Computed values

DFT-r2SCAN gives neutral oxygen in an interstitial position in Ca5MgS6 in C2/m, monoclinic (36-atom supercell, elemental reference states) a formation energy of -0.8 eV.
GAM gives the (010) surface of Cs2Pb2STe2 in C2/m (5.2 Å film) an electron affinity of 1.8 eV.